Crystal  Symmetry  System  Theory  Total energy minus that of the Cm configuration in which 44% of pairs are unlike [meV atom⁻¹]
B2SbAs  P3m1  -  r2SCAN meta-GGA  10.57
Zn2SSe  Cm  -  r2SCAN meta-GGA  1.235
In4Se5S3  Cm  Cm order with 40% unlike pairs  MACE-MPA-0+D3(BJ) (machine-learned potential)  -5.083